Compound	Case	Method	Remark	P 2p3/2 core-level binding energy relative to EF (calibrated against one experimental peak) [eV]
CoSi2(111) without adsorbates, its outer trilayer consisting of one Co plane between two Si planes	P atom (bonded to 3 Cl, and to Co of the surface) of intact adsorbed PCl3, adsorbate coverage of 0.91 per nm²	PBEsol ΔSCF on r2SCAN+rVV10 geometries	its lab check passed, but had no case like this; at best metastable, as a reacted form is lower	132.16